First-principles data

1. Li2CaSnS4 in I-42m: GGA-PBEsol net magnetization 0.0 μ_B/atom
2. BSeBr in No. 62: r2SCAN+rVV10 net magnetization 0.0 μ_B/atom
3. InPtNa in No. 189: GGA-PBE net magnetization 0.0 μ_B/atom
4. Ti₄Bi₂O₁₁ in No. 15: HSE net magnetization 0.0 μ_B/atom
5. Ge2TeO6 in P-31m: HSE net magnetization 0.0 μ_B/atom
6. ZrO2 in Pbcm: r²SCAN net magnetization 0.0 μ_B/atom
7. Ba2YNbO6 in Fm-3m: HSE net magnetization 0.0 μ_B/atom
8. Pb₂CuMg₆ in No. 189: r²SCAN net magnetization 0.0 μ_B/atom
9. KBaScH6 in F-43m: r2SCAN+rVV10 net magnetization 0.0 μ_B/atom
10. Rh₅RuSc₂C in No. 107: r2SCAN+rVV10 net magnetization 0.0 μ_B/atom
11. CaNaSbTe₃ in No. 156: r²SCAN net magnetization 0.0 μ_B/atom
12. Nb₇Se₂ in No. 139: r2SCAN+D4 net magnetization 0.0 μ_B/atom
13. MgHgAsO4 in P-1: r2SCAN+rVV10 net magnetization 0.0 μ_B/atom
14. WAlO₄ in No. 12: HSE net magnetization 0.0 μ_B/atom
15. Hf₃Ba₄PoO₁₂ in No. 87: r²SCAN net magnetization 0.0 μ_B/atom
16. LaPb in Pmmm: r²SCAN net magnetization 0.0 μ_B/atom
17. SrCaCu2 in P-6m2: r2SCAN+rVV10 net magnetization 0.0 μ_B/atom
18. AuThSr₃As₃ in No. 221: r²SCAN net magnetization 0.0 μ_B/atom
19. In₂CaTe in No. 139: r2SCAN+rVV10 net magnetization 0.0 μ_B/atom
20. RhRuY₂B₄ in No. 11: GGA-PBE net magnetization 0.0 μ_B/atom
21. AgSeS in No. 10: r²SCAN net magnetization 0.0 μ_B/atom
22. Zr2PbC in P63/mmc: r²SCAN net magnetization 0.0 μ_B/atom
23. HgIO₃ in No. 2: r2SCAN+rVV10 net magnetization 0.0 μ_B/atom
24. PdNaGeH in No. 129: r²SCAN net magnetization 0.0 μ_B/atom